Computed values

one adsorbed Sn atom on the bare (100) surface of ZrN
functional: rev-vdW-DF2
remark: the same calculation in r2SCAN+rVV10 missed its lab check on barriers; the program warned about an electronic state
surface migration energy by the hopping mechanism, easiest direction: 1.229 eV

single Co adatom on Ta(110) with Pb in a quarter of its top layer
functional: r2SCAN+rVV10
remark: not checked against measurements; the adatom is metastable, as it's lower once it enters or rearranges the surface; functionals disagree on its spin; the added element's arrangement is assumed
surface migration energy by the hopping mechanism, easiest direction: 1.095 eV

one adsorbed P atom on the bare (100) surface of MgO
functional: PBEsol
remark: the same calculation in r2SCAN+rVV10 missed its lab check on barriers
surface migration energy by the hopping mechanism, easiest direction: 1.201 eV

isolated Co adatom on 2 ML of pseudomorphic W on Mo(110)
functional: RPBE
remark: not checked against measurements; functionals disagree on its spin; the added element's arrangement is assumed
surface migration energy by the hopping mechanism, easiest direction: 0.560 eV

a single W adatom on Ru(0001) with W in a quarter of its top layer
functional: r2SCAN+rVV10
remark: not checked against measurements; the added element's arrangement is assumed
surface migration energy by the hopping mechanism, easiest direction: 1.084 eV

a single O adatom on Au(111)
functional: RPBE
remark: the same calculation in r2SCAN+rVV10 missed its lab check on barriers
surface migration energy by the hopping mechanism, easiest direction: 0.435 eV

a single Mo adatom on Cu(111) with a quarter monolayer of I
functional: PBEsol
remark: not checked against measurements; the adatom is only metastable, as it can enter the surface; the adatom is metastable, as it's lower once it enters or rearranges the surface; it may sink or react before it hops; the added element's arrangement is assumed
surface migration energy by the hopping mechanism, easiest direction: 0.271 eV

single Co adatom on bare rutile TiO2(110)
functional: PBEsol
remark: the same calculation in r2SCAN+rVV10 missed its lab check on barriers; the adatom is metastable, as it's lower once it enters or rearranges the surface; depends on the slab's thickness
surface migration energy by the hopping mechanism, easiest direction: 0.611 eV
adatom migration barrier for hopping in the second most favourable direction: 1.063 eV

single S atom adsorbed on Re(0001)
functional: PBEsol
remark: the same calculation in r2SCAN+rVV10 missed its lab check on barriers
surface migration energy by the hopping mechanism, easiest direction: 0.540 eV

a single Mg adatom on diamond(111), with one H on each top C atom
functional: PBEsol
remark: the same calculation in r2SCAN+rVV10 missed its lab check on barriers; a barrier under about 0.01 eV isn't resolved
surface migration energy by the hopping mechanism, easiest direction: 0.000 eV

single Sb atom adsorbed on Ti(0001)
functional: r2SCAN+rVV10
remark: this method missed its lab check on barriers
surface migration energy by the hopping mechanism, easiest direction: 0.100 eV

single Nb atom adsorbed on Pt(111)
functional: r2SCAN+rVV10
remark: this method missed its lab check on barriers; the program warned about an electronic state
surface migration energy by the hopping mechanism, easiest direction: 0.267 eV

one adsorbed Sb atom on the bare (110) surface of InAs
functional: r2SCAN+rVV10
remark: this method missed its lab check on barriers; a lower route may have been missed
surface migration energy by the hopping mechanism, easiest direction: 0.365 eV

adsorbed Ag monomer on compressively strained Ir(111) (1.5%, biaxial)
functional: RPBE
remark: not checked against measurements
surface migration energy by the hopping mechanism, easiest direction: 0.080 eV

single Ir atom adsorbed on Nb(110)
functional: RPBE
remark: the same calculation in r2SCAN+rVV10 missed its lab check on barriers
surface migration energy by the hopping mechanism, easiest direction: 0.582 eV

isolated Al adatom on Al(111) with 0.25 ML of Pd substituted into the surface layer
functional: RPBE
remark: not checked against measurements; the added element's arrangement is assumed
surface migration energy by the hopping mechanism, easiest direction: 0.513 eV
Ea (exchange mechanism, adatom with surface atom): 0.341 eV

a single Ga adatom on monolayer 1T-HfS2
functional: rev-vdW-DF2
remark: the same calculation in r2SCAN+rVV10 missed its lab check on barriers
surface migration energy by the hopping mechanism, easiest direction: 0.114 eV

single zirconium atom on the TiN(111) surface capped by a full NH monolayer at the lattice sites of the next nitrogen layer
functional: rev-vdW-DF2
remark: the same calculation in r2SCAN+rVV10 missed its lab check on barriers; the adatom is metastable, as it's lower once it enters or rearranges the surface; it has partly or wholly broken a bond of the surface; an idealized termination
surface migration energy by the hopping mechanism, easiest direction: 1.309 eV

a single Fe adatom on Pd(100)
functional: RPBE
remark: the same calculation in r2SCAN+rVV10 missed its lab check on barriers; the slab's magnetism may be an artefact
surface migration energy by the hopping mechanism, easiest direction: 1.014 eV
Ea (exchange mechanism, adatom with surface atom): 0.515 eV

single Y atom adsorbed on clean orthorhombic NiSi(010) (Pnma axes, b shortest)
functional: RPBE
remark: the same calculation in r2SCAN+rVV10 missed its lab check on barriers; the adatom is metastable, as it's lower once it enters or rearranges the surface; it may sink or react before it hops; the thin slab distorts; the surface is metastable, as it has a lower form
surface migration energy by the hopping mechanism, easiest direction: 1.233 eV

single N atom adsorbed on W(211)
functional: PBEsol
remark: the same calculation in r2SCAN+rVV10 missed its lab check on barriers
surface migration energy by the hopping mechanism, easiest direction: 0.829 eV
adatom migration barrier for hopping in the second most favourable direction: 1.163 eV

one adsorbed Fe atom on the bare (10-10) surface of GaN
functional: PBEsol
remark: the same calculation in r2SCAN+rVV10 missed its lab check on barriers; the adatom is metastable, as it's lower once it enters or rearranges the surface
surface migration energy by the hopping mechanism, easiest direction: 0.269 eV
adatom migration barrier for hopping in the second most favourable direction: 1.360 eV

one adsorbed Cr atom on the bare (110) surface of RuAl
functional: rev-vdW-DF2
remark: the same calculation in r2SCAN+rVV10 missed its lab check on barriers
surface migration energy by the hopping mechanism, easiest direction: 0.775 eV

isolated Co adatom on clean β-Si₃N₄(0001)
functional: r2SCAN+rVV10
remark: this method missed its lab check on barriers; the adatom is metastable, as it's lower once it enters or rearranges the surface; assumes that the spin changes freely along the path; the surface is metastable, as it has a lower form
surface migration energy by the hopping mechanism, easiest direction: 1.243 eV

one adsorbed In atom on the bare (10-10) surface of AlN
functional: HSE06//r2SCAN+rVV10
remark: the same calculation in r2SCAN+rVV10 missed its lab check on barriers
surface migration energy by the hopping mechanism, easiest direction: 0.154 eV
adatom migration barrier for hopping in the second most favourable direction: 0.896 eV